Simulation summary

| Crystal | Space group | Case | Functional | Remark | Result |
|---|---|---|---|---|---|
| (0001) surface of fluorinated α-Al2O3, 10.2 F atoms/nm² | - | ligand transfer F* + Ga(CH3)3 → CH3* + GaF(CH3)2, which hands CH3 to a top Al atom (originally bonded to 2 O and 2 F), surface area of 1.37 nm² per cell | HSE06-D3(BJ)//r2SCAN+rVV10 | not checked against measurements; the starting site has a lower form | reaction energy at infinite separation of both reactants and products 0.29 eV |
| Al3Hf | I4/mmm | free-standing 0.94 nm thick (112) film, D022 structure, 4 atomic layers, 300 K, current along [11-1] | PBEsol on rescaled r2SCAN geometries | not checked against measurements | conductance per unit width in the ballistic limit 5.06 G₀/nm; Sharvin conductance per unit area 0.417 ×10¹⁵ S/m²; ballistic conductance per area normalized to the bulk value 0.861; conductivity relative to bulk at the same constant relaxation time 0.507 |
| Ag substituting for Rh at the Σ5 (310)[001] symmetric tilt grain boundary in CsCl-type RhAl | - | one solute atom per 0.84 nm² | PBEsol | not checked against measurements | Rice-Wang embrittlement energy per solute atom, signed negative for embrittlers and positive for cohesion enhancers, solute at its lowest-energy site on either fracture surface -1.14 eV |
| amorphous InGaZnO4 with a low mass density of 4.75 g cm⁻³ | - | O atom (bonded to 1 In and 2 Ga; 2.80 Å from the defect) at two interstitial H from a split H2 (charge 0; as one H on metal and a hydroxyl; the metals nearest to either H are Zn at 1.9 Å, In at 1.9 Å, Ga at 2.4 Å, In at 2.5 Å and Zn at 3.2 Å) | r²SCAN | not checked against measurements; a learned potential made the glass; with the core hole its sign may differ | initial-state O 1s core-level binding energy shift relative to the O average in the defect-free film 0.59 eV; initial-state O 1s core-level binding energy shift relative to the same atom in the defect-free structure 0.42 eV |
| bare tetragonal W2N(001), of the β-Mo2N type | - | ordered monolayer of the phosphonic acid C12H27O3P (R-PO(OH)2 → RPO3H* + ½ H2, R = dodecyl), 3.64 molecules per nm², 2 per cell | BEEF-vdW on rev-vdW-DF2 geometries | not checked against measurements; the uncoated surface has a lower, rebuilt form | SAM formation energy per molecule vs the unfunctionalized surface and gas-phase precursor (negative if exothermic) -3.64 eV |
| a single Ta adatom on Ir(111) under 1.5% of biaxial compression | - | - | r2SCAN+rVV10 | this method missed its lab check on metal adatoms | E_ad, free-atom reference (negative for exothermic adsorption) -8.130 eV |
| amorphous gallium-zinc oxide (1:5 Ga:Zn) | - | O atom (bonded to 1 Ga and 2 Zn at 1.84 to 1.91 Å), pristine, quenched model 4 | LAK on r2SCAN geometries | such values missed their lab check; a learned potential made the glass | C_Q(¹⁷O) 4.88 MHz |
| a 4-atom Sn cluster on Ag(111) | - | lowest form found, unreacted with the surface | PBEsol | the same calculation in r2SCAN+rVV10 missed its lab check; the program warned about an electronic state | binding energy per atom relative to free atoms (positive = bound) 3.77 eV |
| amorphous In-Ga-Zn oxide (In:Ga:Zn = 3:2:1) | - | Ga atom (bonded to 4 O at 1.83 to 1.88 Å), defect-free, quenched sample 5 | LAK on r2SCAN geometries | such values missed their lab check; a learned potential made the glass | ⁷¹Ga C_Q 12.6 MHz |
| aniline adsorbed on α-cristobalite SiO2(101) with 4.9 OCH3 per nm² | - | coverage 0.61 per nm², reacted: split into C7H9N (with CH3 from the surface, unbound) and H (on O), 1 N-H bond opened | HSE06-D3//r2SCAN+rVV10 | not checked against measurements; other products may be lower | E_ads for reactive adsorption from the gas phase (negative if exothermic) -1.06 eV |
| stepped Rh(211) slab with one Ir-for-Rh substitution in its topmost atomic plane | - | - | rev-vdW-DF2 | - | signed vertical distance of Ir above the clean slab's top atoms -0.03 Å; deviation of the iridium atom from the regular lattice position 0.03 Å; Ir–Rh NN distance 2.59 Å; Bader charge on Ir -0.17 e; maximum host-atom displacement 0.04 Å |
| amorphous phase of In-Ga-Zn-O with 1:1:2 cation stoichiometry | - | O atom (bonded to 1 Ga and 3 Zn at 1.86 to 2.00 Å), pristine, quenched model 7 | LAK on r2SCAN geometries | such values missed their lab check; a learned potential made the glass | C_Q(¹⁷O) 1.57 MHz |
| reaction Mo(CH2CHCH2)Cp(CO)2* → Mo(CH2CHCH2)Cp(CO)* + CO* on Mo(321) precovered with 10.8 H per nm² | - | in-plane cell area 1.67 nm² | harmonic transition-state theory on rev-vdW-DF2 | this method missed its lab check on clean surfaces' barriers; the saddle has no imaginary mode on a rigid slab; may be too fast, as any rise to the separated fragments isn't counted | log10(reaction probability per collision from the gas) at 300 °C, site blocking by the layer ignored 0.0 |
| amorphous phase of In-Ga-Zn-O with 1:3:2 cation stoichiometry | - | O atom (bonded to 2 In and 1 Zn; 1.90 Å from the defect) at interstitial H (charge +1; as a hydroxyl; nearest metals Zn at 2.5 Å, Zn at 2.5 Å, In at 2.6 Å, In at 2.7 Å and In at 2.8 Å) | r²SCAN | not checked against measurements; a learned potential made the glass; without the cell's charged background, about 0.2 eV higher per unit of positive charge; with the core hole its sign may differ | initial-state O 1s core-level binding energy shift relative to the O average in the defect-free film 0.16 eV; initial-state O 1s core-level binding energy shift relative to the same atom in the defect-free structure 0.39 eV |
| gas-phase dissociative electron attachment e⁻ + ScCl3(SMe2) → ScCl2(SMe2)⁻ (as loosely held pieces) + Cl | - | - | PBE0-D3(BJ)//ωB97X-D3(BJ) | not checked against measurements; another form is lower in this method | 0 K thermochemical threshold energy 4.85 eV |
| yttrium interstitial in amorphous Ta50C25N25 | - | seeded in the largest open-volume sites and relaxed, site-averaged | r²SCAN | a learned potential made the glass | net Bader charge on Y in the relaxed resting position 1.65 e; QTAIM atomic volume of Y at the equilibrium position 12.8 Å³; μ(Y) at the equilibrium site 0 Bohr magnetons; separation of the yttrium atom from its closest neighbor in the relaxed state 2.29 Å |
| BPSG (Si28B6P4O75 model, Si:B:P = 14:3:2) | - | reaction Si-O + H2S → Si-SH + H-O of one molecule with one Si-O bond, attack on the Si of one SiO4 unit, at a 1.6 Å bond selected for a low-lying product, leaving O attached to 1 B and 1 Si at an angle of 140° | rev-vdW-DF2 on r2SCAN+rVV10 geometries | not checked against measurements; the glass is a bond-switching model | energy of the pre-reaction complex relative to the gas-phase molecule and the bare glass -0.30 eV |
| AlN(10-10), with one OH on each top Al and one H on each top N | - | band of the bend of OH bonded to Al (mixed with the Al-O stretch of OH bonded to Al; 4 modes per cell) at the reacting site before the step O-H* + MoO2Cl2 → O-MoO2Cl* + HCl, 0.9 nm² cell | r2SCAN+rVV10 | - | proportion of the band due to the named motion 62 % |
| the third intermediate in the aqueous cleavage of the Si-N bond of Si(NH2)2(OH)-N(SiH3)2 (a cluster model of silicon nitride) by F⁻ with NH4⁺ | - | 3 further explicit waters, etchant at 1 mol/L, its parts already together, associative path; at this point: adduct | B3LYP-D4/C-PCM | - | Si–N distance to the leaving group 1.823 Å; length of the new Si-F bond 1.769 Å; angle θ between the newly formed bond and the bond to the leaving group (LG) 179 degrees |
| o-HfO2 | Pca2_1 | La_Hf–C_O complex, charge 0, spin 1/2, on the O site with 4 Hf at a mean 2.18 Å, about C1 symmetry, nucleus: Hf with 6 O at 2.05 to 2.17 Å and 1 C at 2.57 Å, 2.57 Å from the atom with the most spin | HSE06 | the electron may be partly the host's own; the isotropic part lacks core polarization | smallest-magnitude principal value of the ¹⁷⁷Hf hyperfine tensor 46.9 MHz; ¹⁷⁷Hf A-tensor eigenvalue of intermediate magnitude 49.0 MHz; ¹⁷⁷Hf principal hyperfine coupling constant (largest in magnitude) 71.8 MHz |
| bare Ta(110) | - | ordered monolayer of the alkyne C20H38 (R-C≡CH → RCC* + ½ H2, R = octadecyl) | rev-vdW-DF2 | not checked against measurements; a small difference, which magnifies errors | ΔE_rxn per additional molecule for a coverage change from 3.72 to 4.35 nm⁻² (exothermic if negative) -5.3 eV; ΔE_rxn per additional molecule for a coverage change from 4.35 to 5.21 nm⁻² (exothermic if negative) -4.8 eV |
| wurtzite CdSe | - | Re_Cd | HSE06 | - | ZPL position for electron capture by a center of charge +2 0.91 eV; lattice reorganization energy λ (e⁻ capture, initial q = +2) 0.22 eV; mean phonon energy of the q → q − 1 electron-capture transition with q = +2 22 meV; S (Huang–Rhys, lower bound) for e⁻ capture at q = +2 10.1; configuration-coordinate crossing-point barrier for electron capture by the +2 charge state 0.54 eV; luminescence peak if a centre of charge +2 captures an electron radiatively 0.69 eV |
| one adsorbed F atom on the bare (110) surface of InP | - | - | r2SCAN+rVV10 | - | shortest adatom–In bond length at the global-minimum site 1.98 Å; h_ad at the global-minimum site (zero at the clean surface's outermost atom) 1.18 Å; Bader partial charge at the energetically preferred site -0.75 e; absolute Hirshfeld spin moment of the adatom at its most stable site 0.00 Bohr magnetons |
| polar orthorhombic (Pca21) HfO2 with Sr on 3.12% of the cation sites and Ta on 6.25% of the cation sites | - | stress-free, one SQS (Hf29Ta2SrO64), homogeneous switching, polar layers become spacers and spacers become polar | LDA | the same calculation in r2SCAN+rVV10 missed its lab check; another path to the same state is lower; real films switch at far lower fields | homogeneous-switching coercive field from the path's steepest slope, forward 17.1 MV/cm; ideal coercive field from the steepest point of the switching energy profile, backward 16.8 MV/cm |
| beta-Si3N4 | P63/m | Ge on Si's site next to P on Si's site, net spin 1 μB at charge -2 and 0 μB at charge -3 | HSE06 | it has rearranged away from the named sites; one charge is never the lowest (negative U); the pair isn't bound at some charges; such barriers missed their lab check, and real ones can be far lower | E_b,n (classical, CC diagram, q = -2 before capture) 0.01 eV; non-radiative electron-capture barrier by Marcus theory, starting from charge state -2 0.01 eV; Marcus hole-capture barrier, q = -3 2.09 eV |
| substitutional Cl on the O site in amorphous In-Zn-O (In:Zn = 1:2) | - | parent site O, CN = 3: Zn (1.88 Å), In (2.03 Å), In (2.05 Å) | HISS | a learned potential made the glass; not checked against measurements; one site in one model; includes a lasting rearrangement of the glass | Fermi level, counted upwards from the conduction band minimum, at which the ion takes two electrons and parts into a neutral O vacancy and a distant ion (charge +1) 0.15 eV |
| CH3 adsorbed on Al-terminated RuAl(100) with 2.5 EtCp groups per nm² adsorbed beforehand | - | in-plane cell area 1.61 nm² | optB88-vdW//rev-vdW-DF2 | the same calculation in rev-vdW-DF2 missed its lab check on clean surfaces; the layer rearranges into a higher form than its reference, and a lower one may exist; the search may have missed a lower arrangement of the layer; the clean surface's cell may differ in width | E_ads − E_ads(clean surface), positive if weaker 0.31 eV |
| amorphous indium-zinc oxide (5:1 In:Zn) | - | O atom (bonded to 2 In and 2 Zn; 2.66 Å from the defect) at interstitial H (charge -1; as H on metal; nearest metals In at 1.9 Å, In at 2.0 Å, In at 2.9 Å, Zn at 3.1 Å and Zn at 3.4 Å) | r²SCAN | not checked against measurements; a learned potential made the glass; usually not the lowest form at this charge; without the cell's charged background, about 0.2 eV higher per unit of positive charge; with the core hole its sign may differ | initial-state O 1s core-level binding energy shift relative to the O average in the defect-free film 0.37 eV; initial-state O 1s core-level binding energy shift relative to the same atom in the defect-free structure -0.23 eV |
| amorphous indium-zinc oxide (1:5 In:Zn) | - | Zn atom (bonded to 4 O; 2.68 Å from the defect) at an O vacancy holding two H (charge 0; as two H on metals; the missing O was bonded to 4 Zn; nearest metals Zn at 1.9 Å, Zn at 1.9 Å, Zn at 2.3 Å, Zn at 2.4 Å and Zn at 3.1 Å) | HSE06 on r2SCAN geometries | such values missed their lab check; a learned potential made the glass | ⁶⁷Zn quadrupolar coupling constant C_Q 27.2 MHz |
| amorphous Ga-Zn oxide (Ga:Zn = 2:1) | - | O atom (bonded to 2 Ga and 1 Zn at 1.84 to 1.96 Å) (the higher in coupling of 2 such), defect-free, quenched sample 8 | r2SCAN with semicore states | such values missed their lab check; a learned potential made the glass | C_Q(¹⁷O) 5.60 MHz |
| zinc-blende GaP | F-43m | Tc on Ga's site, charge -1, spin 1/2, about C3v symmetry, nucleus: Ga with 4 P at 2.34 to 2.36 Å, 3.79 Å from the atom with the most spin, mean of 3 alike | HSE06 | rough, as it's sensitive to the k-mesh; the isotropic part lacks core polarization | smallest-magnitude principal value of the ⁶⁹Ga hyperfine tensor -24.3 MHz; ⁶⁹Ga A-tensor eigenvalue of intermediate magnitude -26.3 MHz; ⁶⁹Ga A-tensor eigenvalue of largest magnitude -30.5 MHz |
| H2PO4⁻-promoted hydrolytic scission of the Si–N bond of the Si3N4 model cluster Si(NH2)3-N(SiH3)2 in water | - | 3 extra explicit H2O, [etchant] = 1 M, associative pathway | r2SCAN-D4/SMD//B3LYP-D4 | this method missed its lab check; another of the molecules may react from a side branch more easily; a lower path may exist; ωB97M-V's Si-N barriers are far below those from measured etch rates | ΔG‡(25 °C, largest rise from reactants or any earlier minimum) 44.7 kJ mol⁻¹; log10 k (Eyring, per bond, k in s⁻¹, 25 °C, 1 M etchant) 5.0 |